DFT results

r²SCAN gives a Ge dopant on an As site in monoclinic Sr2Ru2As2N (C2/m) (1 in every 8 substituted) an energy of substitution of 0.55 eV.
rev-vdW-DF2 gives an Au dopant on a Ni site in tetragonal PdNiGe (P4/nmm) (1 in every 8 substituted) (remark: doubtful: it includes the strain energy of another functional's geometry) an energy of substitution of 1.54 eV.
GGA-PBEsol predicts that a Ge dopant on a Nb site in cation-ordered rock salt Li3NbO4 (1 in every 4 substituted) has an energy of substitution of 6.07 eV.
HSE gives a B dopant on a Ga site in tetragonal ordered In0.75Ga0.25P (P-4m2) (1 in every 4 substituted) an energy of substitution of 2.04 eV.
GGA-PBEsol predicts that a Ta dopant on a Cu site in cubic CuBC4N4 (P-43m) (1 in every 4 substituted) has an energy of substitution of 1.65 eV.
GGA-PBEsol predicts that a P dopant on a N site (site 3 of 6) in monoclinic ordered Sc0.5Al0.5N (Pm) (1 in every 12 substituted) has an energy of substitution of 4.29 eV.
GGA-PBEsol predicts that a Cl dopant on a Se site in tetragonal Ga2Se2Te (I4_1md) (1 in every 12 substituted) has an energy of substitution of 0.63 eV.
GGA-PBEsol predicts that a Cd dopant on a W site in inverse trirutile WV2O6 (1 in every 4 substituted) has an energy of substitution of 2.32 eV.
optB88-vdW gives a Cl dopant on a S site (site 1 of 2) in monoclinic Nb2S (C2/m) (1 in every 12 substituted) (remark: doubtful: it includes the strain energy of another functional's geometry) an energy of substitution of 1.55 eV.
r²SCAN predicts that In substituting for Ge (site 2 of 3) in SnGe3Si10 (R3m) (1 in 9) has an energy of substitution of 0.81 eV.
PET-OMat-S (machine-learned potential) gives a P dopant on a Se site (site 2 of 3) in orthorhombic Cd3Se2Te (Fdd2) (1 in every 8 substituted) an energy of substitution of 1.66 eV.
r²SCAN predicts that a Hf dopant on a Ta site (site 2 of 2) in tetragonal ordered Ta0.625Nb0.375C (P4/mmm) (1 in every 10 substituted) has an energy of substitution of -0.92 eV.
MS1 predicts that a Te dopant on a Br site in orthorhombic ordered ZrBr0.5Cl2.5 (Amm2) (1 in every 4 substituted) (remark: doubtful: it includes the strain energy of another functional's geometry) has an energy of substitution of 0.98 eV.
PET-OMat-S (machine-learned potential) gives a Sn dopant on an In site (next to 11 Ag and 1 In) in orthorhombic Ag13In3 (Amm2) (1 in every 6 substituted) an energy of substitution of 0.23 eV.
GGA-PBEsol gives a Hf dopant on a Ti site in tetragonal TiNb2Al2 (P4/mbm) (1 in every 6 substituted) an energy of substitution of -0.22 eV.
GGA-PBEsol gives a Sb dopant on a P site in orthorhombic TaRhP (Pnma) (1 in every 8 substituted) an energy of substitution of 2.50 eV.
DFT-LDA gives a Cd dopant on a Ti site in rhombohedral Ti3AlC (R-3m) (1 in every 21 substituted) (remark: doubtful: it includes the strain energy of another functional's geometry) an energy of substitution of 2.88 eV.
HSE gives a Ta dopant on a Zr site (site 2 of 2) in hexagonal Zr4AuC2As (P-6m2) (1 in every 16 substituted) an energy of substitution of 0.63 eV.
r²SCAN predicts that a Ga dopant on a Cu site in stannite-type Cu2ZnGeS4 (1 in every 10 substituted) has an energy of substitution of 1.63 eV.
r²SCAN predicts that an Os dopant on a Fe site in tetragonal Ta3W2Fe (P4/mmm) (1 in every 4 substituted) has an energy of substitution of -1.23 eV.
r2SCAN+SOC gives a Ga dopant on a Si site (site 1 of 2) in trigonal Ta2MoSi2C5 (P3m1) (1 in every 8 substituted) (remark: doubtful: it includes the strain energy of another functional's geometry) an energy of substitution of 0.49 eV.
MACE-MPA-0 (machine-learned potential) predicts that a Zr dopant on a La site in tetragonal LaCoC (P4_2/mmc) (1 in every 8 substituted) has an energy of substitution of -0.24 eV.
PET-MAD-S 1.6 (machine-learned potential) predicts that a Cl dopant on a S site (1-fold site) in orthorhombic PbN2S2 (P2_12_12_1) (1 in every 16 substituted) (remark: doubtful: it includes the strain energy of another functional's geometry) has an energy of substitution of 0.77 eV.
GGA-PBEsol gives a Pt dopant on a Cu site (next to 2 Ag and 10 Cu) in orthorhombic NiAg2Cu5 (Pmmm) (1 in every 20 substituted) an energy of substitution of -0.73 eV.